DFT results

Calculations on the (100) surface of LaNiBN in P4/nmm (3.8 Å film) with PET-OMat-S (machine-learned potential) yield a surface formation energy of 1.30 J m-2.
Calculations on α-LiGaO$_2$(11$\bar{2}$0) (4.3 Å film) with PBEsol yield an ionization potential (IP) of 5.45 eV.
With PBEsol, we obtain for CsCl-type NiMn(110) (4.1 Å film) a workfunction of 4.54 eV.
With HSE06@PBE, we obtain for monoclinic GaAlNP(010) in Cm, No. 8 (7.0 Å film) a theoretical energy gap of 1.81 eV.
With r2SCAN, we obtain for a neutral vacancy on the In sublattice (VIn) (site 5 of 5) in monoclinic In$_5$NP$_2$As$_2$ in Cm, No. 8 (30-atom cell) (remark: doubtful) a net spin magnetization integrated over the cell of 0.391 Bohr magnetons and a largest atomic spin magnetic moment of 0.115 Bohr magnetons.
With PBEsol, we obtain for rhombohedral InGaAsBi in R3m, No. 160 a volume of 29.8 A^3/atom.
With PBEsol, we obtain for a neutral Zr vacancy in Ba2ZrSnO6 in Fm-3m (40-atom cell, from the pure elements) an energy of formation of 16.70 eV.
With PBEsol, we obtain for rhombohedral K$_2$Na$_3$CuSb$_2$ in R3m, No. 160 an enthalpy of formation of -0.34 eV/atom.
With LDA, we obtain for monoclinic Ru$_2$PtNi(010) in Cm, No. 8 (5.3 Å film) a density of states N(E) averaged over approximately E$_F$ ± 0.2 eV of 1.546 states/eV per atom.
With PBE, we obtain for vanadium substituting for Zr (4-fold site) in tetragonal Zr$_3$GeO$_8$ in I$\bar{4}$2m, No. 121 (8.33% V) a net spin magnetization integrated over the cell of 0.998 Bohr magnetons and a largest atomic spin magnetic moment of 0.930 Bohr magnetons.
With r2SCAN, we obtain for tetragonal YScN$_2$(110) in P4/mmm, No. 123 (4.7 Å film) (remark: doubtful: it includes the strain energy of another functional's geometry) a surface formation energy of 1.03 J m-2.
Calculations on hexagonal CeAuSn in P6$_3$mc, No. 186 with PBEsol yield a density of states N(E) averaged over approximately E$_F$ ± 0.4 eV of 1.673 states/eV per atom, a degree of spin polarisation around E$_F$ of 79.79 % and a largest atomic spin magnetic moment of 0.855 Bohr magnetons.
Calculations on monoclinic Ga$_3$As$_2$PO$_{12}$ in C2, No. 5 with PBEsol (remark: doubtful) yield a hole effective mass (harmonic mean over directions) of 5.705 m_0.
Calculations on monoclinic In$_2$GaAl$_3$Sb$_5$As in Cm, No. 8 with r2SCAN yield an enthalpy of formation of -0.27 eV/atom.
With r2SCAN, we obtain for rhombohedral CSi$_3$(11$\bar{2}$0) in R3m, No. 160 (8.5 Å film) a density of states N(E) averaged over approximately E$_F$ ± 0.2 eV of 0.213 states/eV per atom.
With PBE, we obtain for the (110) surface of TiCo2Hg in Fm-3m (6.4 Å film) a surface formation energy of 1.56 J m-2.
Calculations on monoclinic VNbO$_5$ in C2/m, No. 12 with PBEsol yield a volume of 12.8 A^3/atom.
With vdW-DF-cx, we obtain for the (100) surface of rutile VO2 in P42/mnm (9.2 Å film) a density of states N(E) averaged over approximately E$_F$ ± 0.2 eV of 0.408 states/eV per atom, a degree of spin polarisation around E$_F$ of 95.58 % and a largest atomic spin magnetic moment of 1.349 Bohr magnetons.
With PW91, we obtain for Ga substituting for Si (site 2 of 2) in Si3As4 in P31c (1 in 12) (remark: doubtful: it includes the strain energy of another functional's geometry) a substitution energy of -0.44 eV.
Calculations on the (11-20) surface of MoP in P-6m2 (4.9 Å film) with PBE yield a surface formation energy of 2.18 J m-2.
Calculations on α-cristobalite SiO$_2$(001) (5.3 Å film) with HSE06@PBE yield a theoretical energy gap of 5.25 eV. Experiment gives bulk SiO2 (phase not stated) a band gap of 8.8 eV.
Calculations on a (311)-oriented film of AuGe$_2$ (about 8 Å thick, with Sn for the outermost Ge) with PBEsol yield an avg. NN distance r$_{NN}$ of 2.613 Å, a z$_{max}$ − z$_{min}$ of the atomic positions of 6.516 Å and a distance from a substituted site to the nearest host atom in the film of 2.841 Å.
With PBE+D3(BJ), we obtain for monoclinic HfZrCl$_8$ in P2, No. 3 a Hill-averaged shear modulus G$_H$ of 6.48 GPa, a modulus of elasticity (Hill average) of 16.38 GPa, a maximum zone-centre vibrational frequency of the computational cell of 392.5 cm⁻¹, an energy relative to the composition-weighted average of HfCl$_4$ and ZrCl$_4$ in their P2/c forms of -0.109 meV atom⁻¹ and an isotropic Poisson ratio (VRH) of 0.264.
With LDA, we obtain for a 2D sheet of monoclinic Ti$_2$S$_3$Se in Cm, No. 8 (1 layer) an ionization potential (IP) of 6.25 eV.